Calculated properties

low-density a-InGaZnO$_{4}$ (ρ = 5.53 g/cm³), O atom (bonded to 2 In and 1 Ga; to 3 In and 1 Ga without the defect; 3.69 Å from the defect) at an O vacancy (charge 0; the missing O was bonded to 2 In and 1 Zn; nearest metals In at 1.6 Å, In at 1.9 Å, Zn at 3.4 Å, Zn at 3.4 Å and Zn at 3.5 Å) | LAK on r²SCAN geometries (remark: such values missed their lab check; a learned potential made the glass) | quadrupole coupling C_Q of ¹⁷O 3.81 MHz